When La3Bi2Te in No. 71 is calculated with r²SCAN, the density of states within about 0.2 eV of the Fermi energy is 0.371 states/eV per atom.
We ran vdW-DF3-opt1 on TiNiSi2 in No. 129 and found that its density of states within about 0.2 eV of the Fermi energy is 0.724 states/eV per atom.
We ran r²SCAN on a (100) slab of TiMoVO6 in No. 102 (4.7 Å slab) and found that its density of states within about 0.2 eV of the Fermi energy is 0.567 states/eV per atom.
We ran LDA (VWN) on PuRh3 in No. 221 and found that its density of states within about 0.2 eV of the Fermi energy is 4.485 states/eV per atom and its avg. Fermi velocity vF is 0.948 10⁵ m/s.
When a (110) slab of TiAgAl2 in No. 99 (4.2 Å slab) is calculated with MS-B86bl, the density of states within about 0.2 eV of the Fermi energy is 0.910 states/eV per atom.
We ran r²SCAN on Ta2CoSi2 in C2/m and found that its density of states within about 0.2 eV of the Fermi energy is 0.436 states/eV per atom.
When a (111) slab of Ni2Si in No. 225 (12.1 Å slab) is calculated with r²SCAN, the density of states within about 0.2 eV of the Fermi energy is 0.452 states/eV per atom.
When a (11-20) slab of Mo2C in No. 166 (8.9 Å slab) is calculated with PBEsol, the density of states within about 0.2 eV of the Fermi energy is 0.824 states/eV per atom.
We ran HSE06 on RhCu2In in No. 119 and found that its density of states within about 0.2 eV of the Fermi energy is 0.255 states/eV per atom and its avg. Fermi velocity vF is 9.999 10⁵ m/s.
We ran r²SCAN on Ag2AuIn in No. 156 (remark: doubtful) and found that its density of states within about 0.2 eV of the Fermi energy is 0.243 states/eV per atom and its avg. Fermi velocity vF is 11.78 10⁵ m/s.
When a (110) slab of Co3Cu in No. 123 (7.0 Å slab) is calculated with HSE06 (remark: doubtful: the cells may be in different spin or electronic states, so their differences needn't come from the stated change), the density of states within about 0.2 eV of the Fermi energy is 0.236 states/eV per atom, the degree of spin polarisation around EF is -6.53 % and the maximum spin magnetic moment on a single atom is 2.240 μ_B.
When Sr2InSn in No. 225 is calculated with vdW-DF-cx, the density of states within about 0.2 eV of the Fermi energy is 0.695 states/eV per atom and the avg. Fermi velocity vF is 6.184 10⁵ m/s.